First-principles data

* Nb$_{3}$SiB [Cmcm, No. 63]: r²SCAN n(Nb 4d) per atom summed over filled states 4.2, niobium 4d band centre (filled states only, Fermi level at zero) -2.55 eV, n(Si 3p) per atom summed over filled states 2.8, silicon 3p band centre (filled states only, Fermi level at zero) -3.37 eV, n(B 2p) per atom summed over filled states 2.4, boron 2p band centre (filled states only, Fermi level at zero) -3.03 eV